Simulation summary

1.5% biaxially compressed SiO2/Si(001), Si dangling bond (backed by three Si, a centre of the Pb family) (charge -1; 0.7 Å into the Si from the interface; nearest its centre are Si at 0.0 Å, Si at 2.3 Å and Si at 2.3 Å) in a stack | PBEsol on HSE06 geometries (remark: atoms' shifts narrowly missed their lab check; one small model of the interface) | initial-state O 1s binding-energy shift caused by the defect (one atom 3.5 Å from the defect's centre) -0.54 eV | initial-state Si 2p binding-energy shift caused by the defect (one atom 3.6 Å from the defect's centre) -0.36 eV | initial-state Si 2p binding-energy shift caused by the defect (mean over 2 atoms 3.7 Å from the defect's centre) -0.36 eV | initial-state O 1s binding-energy shift caused by the defect (mean over 2 atoms 3.8 Å from the defect's centre) -0.35 eV | initial-state Si 2p binding-energy shift caused by the defect (one atom 4.0 Å from the defect's centre) -0.35 eV | initial-state Si 2p binding-energy shift caused by the defect (mean over 2 atoms 4.1 Å from the defect's centre, the lower in value of 2 sorts there) -0.39 eV